formula  functional  remark  insulator density [g/cc]  relative permittivity of the insulating film at optical frequencies
a-La0.9Sc0.1O1.5/Si interface  r²SCAN  a learned potential made the glass; this method failed its lab check  5.785  4.140
a-Sc0.8Ti0.2O0.97N0.42/SiGe interface  r²SCAN  a learned potential made the glass; this method failed its lab check  3.683  5.252
a-AlGaO3/GaN interface  r²SCAN  a learned potential made the glass  3.887  2.937
a-Ca0.8B0.2O1.1/GaN interface  r²SCAN  a learned potential made the glass  2.737  2.971
a-Tb2Ti2O7/GaN interface  r²SCAN  a learned potential made the glass  5.923  4.282
a-Hf0.9In0.1O1.95/Si interface  r²SCAN  a learned potential made the glass; this method failed its lab check  8.815  4.135
a-Si0.9Sc0.1O1.95/4H-SiC interface  r²SCAN  a learned potential made the glass  2.341  2.259
a-Ta0.6Si0.4O2.3/Si interface  r²SCAN  a learned potential made the glass; this method failed its lab check  5.042  3.119
a-Hf0.7La0.3O1.59N0.18/GaN interface  r²SCAN  a learned potential made the glass  8.121  4.335
a-Y2O3/In2AsP interface  r²SCAN  a learned potential made the glass; this method failed its lab check  4.997  3.810
a-La0.6Mg0.4O1.3/GaN interface  r²SCAN  a learned potential made the glass  5.202  3.801
a-Ba0.7B0.3O1.15/Si interface  r²SCAN  a learned potential made the glass; this method failed its lab check  4.617  3.064